[r2SCAN meta-GGA] rock salt ZnO with Co on 4.17% of the cation sites, stress-free, one quasi-random Zn46Co2O48 cell (remark: not checked against measurements): a-axis lattice constant = 4.266 angstrom
[HISS] ordered Hf0.5Zr0.5O2 (Pc, monoclinic), Sb_Hf, total magnetization (μB): 0 for q = -3, 1 for q = -4, metastable minimum for q = -4 (remark: one charge is never the lowest (negative U); the same atoms are lower as another defect; such values missed their lab check): E_rel (q = -3, from the q = -4 geometry) = 1.68 eV, Huang–Rhys factor for lattice relaxation after the charge-state change -4 → -3, evaluated in charge state -3 = 53, ħω_eff, charge state q = -3, along the -3/-4 configuration coordinate = 28 meV, ħω_eff, charge state q = -4, along the -3/-4 configuration coordinate = 26 meV
[r2SCAN with semicore states] a-In-Zn-O (cation ratio In:Zn = 1:1), O atom (bonded to 2 In and 2 Zn at 1.97 to 2.24 Å), sample 7, generated by quenching, no defect introduced (remark: such values missed their lab check; a learned potential made the glass): ¹⁷O quadrupolar coupling constant C_Q = -2.11 MHz
[PBE0-D3(BJ)/SMD//B3LYP-D4] aqueous reaction H3PO4 + In(OH)2(NHInF(OH)(H2O))(H2O) → P(O)(OH)2(OInF(OH)(H2O)) + In(OH)2(NH2)(H2O), purely implicit solvation in pure water, undissociated molecules at 1 M (remark: checked against only a few measurements): G(products) − G(reactants) at 25 °C = -31.5 kJ/mol
[RPBE//r2SCAN+rVV10] fluorinated monoclinic ZrO2(-111), with 18.0 F per nm², ligand transfer F* + B(CH3)3 → CH3* + BF(CH3)2, which hands CH3 to a top Zr atom (originally bonded to 5 F and 3 O), 1.33 nm² cell (remark: r2SCAN+rVV10 missed its lab check on barriers; the starting site has a lower form; the surface is metastable, as it has a lower form): activation barrier relative to the adsorbed state = 1.70 eV, energy of the TS referenced to the separated reactants = 1.98 eV, backward barrier from the adsorbed product state = 0.38 eV, overall energy barrier, desorption included (largest energy rise from any state to any later state) = 1.98 eV
[ωB97M-V/SMD//B3LYP-D4 with 12 explicit outer waters] the aqueous half-reaction [WO3F(OH)]²⁻ + H2O + e⁻ ⇌ [WO2F(OH)3]³⁻ (remark: the method's mean absolute error on like measurements is 0.19 V): E° vs SHE = -1.54 V
[r2SCAN with half a core hole] amorphous In-Ga-Zn oxide (In:Ga:Zn = 4:1:1), O atom (of a hydroxyl; neighbours In at 2.09 Å (which has 5 O), In at 2.28 Å (6 O), In at 2.41 Å (6 O); H at 0.972 Å; 0.97 Å from the defect) at interstitial H (charge +1; as a hydroxyl; nearest metals In at 2.5 Å, In at 2.5 Å, In at 2.8 Å, In at 3.0 Å and In at 3.3 Å) (remark: such values missed their lab check; a learned potential made the glass): defect-induced shift of the same atom's O K-edge onset = 2.35 eV, centre-of-gravity shift of the O K-edge absorption spectrum with respect to the same atom in the defect-free cell = 1.26 eV
[r2SCAN+rVV10] CO adsorbed on bare InAs(110), coverage 0.64 per nm², intact (remark: this method missed its lab check): ΔE_ads (negative means binding) = -0.37 eV